Calculated properties

Formula	Symmetry	System	Theory	Remark	Surface energy [J/m²]
AgAlHfSe4	P4122	(100) surface	r²SCAN	perhaps lowered by a distortion	0.38
Zr5In7Ga5Sn3	I4/m	(112) surface	r²SCAN	-	0.86